Simulation summary

[r2SCAN+rVV10] BSe [R-3m]: net magnetic moment μ = 0.0 Bohr magnetons per atom
[r2SCAN+U] lead manganese tungstate [Fm-3m]: net magnetic moment μ = 0.0 Bohr magnetons per atom
[r2SCAN+U] magnesium metavanadate [P-1]: net magnetic moment μ = 0.0 Bohr magnetons per atom
[r2SCAN] Ag2NiF6 [P4_2/mnm]: net magnetic moment μ = 0.0 Bohr magnetons per atom
[r2SCAN] Ni3ZnB2 [C2/m]: net magnetic moment μ = 0.0 Bohr magnetons per atom
[r2SCAN] Ba10Bi4O3 [I4/mmm]: net magnetic moment μ = 0.0 Bohr magnetons per atom
[r2SCAN+rVV10] rhombohedral ZnIn2S4 [R3m]: net magnetic moment μ = 0.0 Bohr magnetons per atom
[r2SCAN] YRhGa3Ge [I4mm]: net magnetic moment μ = 0.0 Bohr magnetons per atom
[r2SCAN] Sc5WRu6 [Cmmm]: net magnetic moment μ = 0.0 Bohr magnetons per atom
[r2SCAN+rVV10] HfSiAs [P4/nmm]: net magnetic moment μ = 0.0 Bohr magnetons per atom
[r2SCAN] α-distrontium divanadate: net magnetic moment μ = 0.0 Bohr magnetons per atom
[r2SCAN+rVV10] zincblende aluminium nitride: net magnetic moment μ = 0.0 Bohr magnetons per atom
[r2SCAN+rVV10] Ga4SnSb2Te [I-42m]: net magnetic moment μ = 0.0 Bohr magnetons per atom
[HSEsol] Lu2Te3 [Fddd]: net magnetic moment μ = 0.0 Bohr magnetons per atom
[r2SCAN] Ba2CaSn2N2 [P2_1/m]: net magnetic moment μ = 0.0 Bohr magnetons per atom
[r2SCAN] yttrium dodecaboride [Fm-3m]: net magnetic moment μ = 0.0 Bohr magnetons per atom
[r2SCAN] La9Co2Sn3 [P-3m1]: net magnetic moment μ = 0.0 Bohr magnetons per atom
[rev-vdW-DF2] antimony telluride iodide [C2/m]: net magnetic moment μ = 0.0 Bohr magnetons per atom
[PBEsol] Zr5Sb3S [P6_3/mcm]: net magnetic moment μ = 0.0 Bohr magnetons per atom
[r2SCAN] Hf5ZnSb3 [P63/mcm]: net magnetic moment μ = 0.0 Bohr magnetons per atom
[r2SCAN] PbSnTe2 [R-3m]: net magnetic moment μ = 0.0 Bohr magnetons per atom
[r2SCAN] Mn2Pd4InSb [P4/mmm]: net magnetic moment μ = 1.1 Bohr magnetons per atom
[PBEsol] Ba2ScAs2 [Ibam]: net magnetic moment μ = 0.0 Bohr magnetons per atom
[PBEsol] La4ON2 [R-3m]: net magnetic moment μ = 0.0 Bohr magnetons per atom